Calculated properties

r²SCAN+rVV10 predicts that the tetragonal polymorph of ZrO₂ (P42/nmc) with 3.12% of its cation sites taken by Sc and 3.12% by Ta (unstressed, disorder represented by a single Zr₃₀ScTaO₆₄ quasirandom cell) (remark: this method missed its lab check; functionals disagree widely) has a mean static relative permittivity at constant strain of 61.8, a lowest principal clamped static permittivity ε^S of 18.8, an intermediate principal component of the static permittivity tensor (clamped) of 79.1 and a maximum principal static dielectric constant, strain-clamped of 87.4. r²SCAN+rVV10 predicts that t-phase Hf₀.₅Zr₀.₅O₂ (P42/nmc) with 3.12% Sr (cation-site basis) and 1.56% compensating O vacancies (O-site basis) (epitaxial constraint: polar phase (001), biaxial strain -1%, orientation of lowest energy for this phase, 1 SQS, Zr₁₆Hf₁₅SrO₆₃) (remark: this method missed its lab check; linear only in small fields) has a mean static relative permittivity at constant strain of 59.5, an out-of-plane static permittivity at fixed strain, fourfold axis in plane of 85.1, a lowest principal clamped static permittivity ε^S of 20.8, an intermediate principal component of the static permittivity tensor (clamped) of 62.5 and a maximum principal static dielectric constant, strain-clamped of 95.1. DFT (r2SCAN) predicts that t-phase HfO₂ (P42/nmc) with 6.25% Y (cation-site basis) and 1.56% compensating O vacancies (O-site basis) (epitaxial constraint: polar phase (111), biaxial strain -2%, orientation of lowest energy for this phase, 1 SQS, Hf₃₀Y₂O₆₃) (remark: the same calculation in r2SCAN+rVV10 missed its lab check; the tetragonal cell is distorted, and is tetragonal only on average) has a mean static relative permittivity at constant strain of 30.9, a static permittivity normal to the film at fixed strain, with its fourfold axis at about 55° to the film's normal of 26.2, a lowest principal clamped static permittivity ε^S of 18.2, an intermediate principal component of the static permittivity tensor (clamped) of 30.3 and a maximum principal static dielectric constant, strain-clamped of 44.2. r²SCAN+rVV10 predicts that ZrO₂ (tetragonal, P42/nmc) with [Si] = 12.5% of cation sites and the dopants filling consecutive cation planes normal to the FE-phase a axis one by one (supercell of Zr₂₈Si₄O₆₄, σ_ij = 0 for all components) (remark: this method missed its lab check; the tetragonal cell is distorted, and is tetragonal only on average) has a mean static relative permittivity at constant strain of 27.6, a lowest principal clamped static permittivity ε^S of 18.6, an intermediate principal component of the static permittivity tensor (clamped) of 30.9 and a maximum principal static dielectric constant, strain-clamped of 33.2.